Rb2KNb3O9 (P3m1) by DFT-r2SCAN -> ΔEf -2.7 eV per atom